{"formula": "K3TlV2O8", "sg": "P-3m1, No. 164", "xc": "r2SCAN meta-GGA", "volumetric mass density [g/cc]": 4.10, "decomposition energy (negative if stable) [meV atom⁻¹]": 11, "E_coh per atom [eV atom⁻¹]": 4.82}
{"formula": "ZrI3", "sg": "C2/m, No. 12", "xc": "r²SCAN+D4", "magnetic moment [μB per atom]": 0.00}
{"formula": "Ga2TeS2", "sg": "I41md, No. 109", "xc": "HSE06 hybrid DFT", "theoretical bandgap [eV]": 3.05}
{"formula": "YRhTe", "sg": "Pnma", "xc": "DFT (PBE)", "magnetic moment [μB per atom]": 0.00}
{"formula": "TiNbAs", "sg": "I4/mmm, No. 139", "xc": "r2SCAN meta-GGA", "bulk modulus K [GPa]": 170}
{"formula": "ZnCrO4", "sg": "Fd-3m, No. 227", "xc": "r2SCAN meta-GGA", "E_form [eV atom⁻¹]": -1.67}
{"formula": "Sc3BeAl3Si2", "sg": "P-62m, No. 189", "xc": "r2SCAN meta-GGA", "bulk modulus K [GPa]": 103}
{"formula": "LiTcO4", "sg": "P63mc, No. 186", "xc": "DFT (PBE)", "V/N [Å³ per atom]": 25.5}
{"formula": "LaInTe2", "sg": "R-3m, No. 166", "xc": "HSE06 hybrid DFT", "theoretical bandgap [eV]": 0.58}
{"formula": "Mg2ZnP2", "sg": "P-3m1, No. 164", "case": "gap: HSE06, wavelength: 589, thickness: 500", "xc": "r²SCAN with independent particles and HSE06's gap", "ion-clamped dielectric constant within the independent-particle approximation (IPA)": 9.16}
{"formula": "NaCoPt2O6", "sg": "R3, No. 146", "xc": "r2SCAN meta-GGA", "shear elastic modulus [GPa]": 34, "modulus of elasticity [GPa]": 88}
{"formula": "KCoO2", "sg": "R-3c, No. 167", "xc": "r²SCAN+U", "remark": "the magnetic order is undecided", "magnetic moment [μB per atom]": 0.33}